[DFT-LDA] rhombohedral Pb4SnS4Se in #160: atomic volume = 25.1 Å3/atom
[HSE] Nb2Ni4Al3Ge3 in I4/mmm, at 5 GPa: atomic volume = 13.0 Å3/atom
[GGA-PBEsol] rhombohedral CaBi2ZrO6 in #148: atomic volume = 15.1 Å3/atom
[GGA-PBEsol] InGaV2O8 in C2/m: atomic volume = 12.5 Å3/atom
[r²SCAN] tetragonal Ca2PtAuN in #123: atomic volume = 19.2 Å3/atom
[r2SCAN+rVV10] monoclinic PdNb2Te6 in #12: atomic volume = 27.3 Å3/atom
[DFT-LDA] hexagonal Ti6AuAs2 in #189: atomic volume = 15.8 Å3/atom
[r²SCAN] MnCoPtNi in Pmmm, -0.75% biaxial strain in the (001) plane: atomic volume = 12.8 Å3/atom